Simulation summary

amorphous SiO2 with 4.1 OH per nm², carrying the product of Ru(chd)(CO)3 → Ru(chd)(CO)2* + CO, reaction Ru(chd)(CO)2* + H2 → RuH(CO)2(chd·H)*, 1.45 nm² cell / ωB97M-V//r²SCAN+rVV10 (remark: not checked against measurements; one patch of a glass that a learned potential made; the precursor's own reaction is doubtful; the slab has a lower form) / activation barrier (from the adsorbed state): 1.75 eV / transition-state energy (relative to the separated reactants): 1.72 eV / reaction energy (from the separated reactants to the adsorbed products): -0.23 eV